First-principles data

At the r2SCAN-D4/SMD//B3LYP-D4 with 12 explicit outer waters level, the aqueous-phase conversion of [Ga(H<sub>2</sub>O)<sub>6</sub>]³⁺ to [Ga(C<sub>2</sub>H<sub>6</sub>O<sub>2</sub>)(H<sub>2</sub>O)<sub>4</sub>]³⁺ by uptake of neutral C<sub>2</sub>H<sub>6</sub>O<sub>2</sub> and loss of 2 H<sub>2</sub>O (ligand, in any protonation state: ethylene glycol) (remark: the same calculation in ωB97M-V/SMD missed its lab check; the method's mean absolute error on like measurements is 1.9 log units) shows a binding constant expressed as log10 K at 25 °C of -0.2. At the HSE06-D3(BJ)//r2SCAN+rVV10 level, the reaction Zr* + F* + NH3(g) → Zr(NH2)* + HF(g) at a top Zr atom (originally bonded to 6 F) on (100) face of β-ZrF<sub>4</sub> (1.54 nm² cell) (remark: not checked against measurements) shows a reaction energy of the ligand's uptake of 0.78 eV.